Crystal & Symmetry & System & Functional & Remark & Result \\
\hline
rhombohedral CsCO$_3$ & R$\bar{3}$c, no. 167 & neutral O vacancy, supercell size: 40 atoms, reference: pure elements & PBEsol & doubtful: the cells may be in different spin or electronic states, so their differences needn't come from the stated change & formation energy -2.1 eV \\
rhombohedral tin disulfide & R$\bar{3}$m, no. 166 & Lu on the Sn site (site 1 of 2), 1 out of 12 & PBEsol & doubtful & net spin moment of the cell 0.000 μB; largest spin moment on one atom 0.000 μB \\
trigonal intermetallic Mg$_7$In$_4$Sn & P$\bar{3}$m1, no. 164 & neutral In vacancy (site 1 of 2), supercell size: 48 atoms, reference: pure elements & LDA & doubtful: it includes the strain energy of another functional's geometry & formation energy 1.2 eV \\
tetragonal intermetallic Au$_4$Cu (1 0 0) surface & I4/m, no. 87 & 12.8 Å thick film & vdW-DF-cx & - & work function 5.0 eV \\